Calculated properties

compound  symmetry  theory  result
Sc3Cu2Au  P4/mmm  r2SCAN  Fermi-level DOS projected onto Sc 3d orbitals (per eV per Sc atom) 0.76; Fermi-level DOS projected onto Cu 3d orbitals (per eV per Cu atom) 0.11; Fermi-level DOS projected onto Au 5d orbitals (per eV per Au atom) 0.084
KTlCoCl4  P2_1/m  r2SCAN+U+rVV10  magnetic moment per atom 0.00 μ_B/atom
Ra2YBiO6  Fm-3m  r2SCAN with spin–orbit coupling  VB spin splitting 0.00 meV; spin-splitting parameter α of the valence band 0.00 eV Å; conduction-band spin splitting 0.00 meV; spin-splitting parameter α of the conduction band 0.00 eV Å
Ti2VGaC  P4/mmm  r2SCAN  ρλ figure of merit along the worst transport axis 78.4 ×10⁻¹⁶ Ω m²
YAu2Zn3  C2/m  r2SCAN  E_form -0.48 eV per atom
LaInBi2  P4/mmm  r2SCAN+rVV10  absorptive part of the interband relative permittivity at 0.5 eV 99; absorptive part of the interband relative permittivity at 0.75 eV 60; absorptive part of the interband relative permittivity at 1 eV 38; absorptive part of the interband relative permittivity at 1.25 eV 20; absorptive part of the interband relative permittivity at 1.5 eV 13; absorptive part of the interband relative permittivity at 2 eV 14
YAc2MoO6  P2_1/c  r2SCAN+U  Mo–O nearest-neighbor distance 2.14 angstrom; Y–O nearest-neighbor distance 2.24 angstrom; Ac–O nearest-neighbor distance 2.49 angstrom
ordered NiGe0.5Si0.5  P2_1/m  r2SCAN  elastic stiffness C46 3.1 GPa